Simulation summary

Calculations on Bi2Hg3S2Cl8 in C2/m with r2SCAN+rVV10 yield a 1D u_rms(Bi) at 0 K of 0.038 Å, a 1D u_rms(Hg) at 0 K of 0.043 Å, a 1D u_rms(S) at 0 K of 0.052 Å and a 1D u_rms(Cl) at 0 K of 0.065 Å.